{"compound": "saddle point for the gas-phase HfCl4 + Zn(C2H5)2 → Hf(C2H5)Cl3 + Zn(C2H5)Cl ligand-exchange reaction", "system": "singlet path", "method": "ωB97X-D3(BJ)", "magnitude of the imaginary frequency [cm-1]": 38, "Cl-Zn distance (additional bond between the two reactants) [Å]": 2.73, "Cl-Zn Mayer bond order (additional bond between the two reactants)": 0.19, "total Hirshfeld charge on the first reactant's atoms [e]": -0.14}
{"compound": "the gas-phase dissociative ionization e⁻ + HfCl4(CO) → HfCl3(CO) + Cl⁺ + 2 e⁻", "method": "ωB97M-V//ωB97X-D3(BJ)", "remark": "not checked against measurements", "thermochemical threshold energy at 0 K [eV]": 17.70}